{"compound": "As₄Se₅", "space_group": "P2₁/m", "system": "P = 6 GPa", "method": "r2SCAN+D3(BJ)", "volume per atom [Å³/atom]": 22.9}